Task: estimate the r2SCAN+rVV10 result for a slab model of the orthorhombic Pca21 HfO2 (011) surface (free-standing, 8 cation layers) (polar axis ∥ c, 1 (3 O → 2 N)/37 Å² per face) (remark: not checked against measurements).
Answer: change from the bulk in the spacing between cation layers 7 and 8 (counted from the polarization's positive face) -8.5 %

Task: estimate the r2SCAN+rVV10 result for a freestanding (001)-oriented rutile TiO2 (P42/mnm) film 10 cation layers thick (2×2 slab model with a 84 Å² cross section, 8 HF added to each of its two faces) (remark: not checked against measurements; sensitive to the arrangement of H).
Answer: change from the bulk in the spacing between cation layers 7 and 8 (counted from the face with the higher vacuum level) 2.1 %, change from the bulk in the spacing between cation layers 8 and 9 (counted from the face with the higher vacuum level) -1.8 % and change from the bulk in the spacing between cation layers 9 and 10 (counted from the face with the higher vacuum level) 1.8 %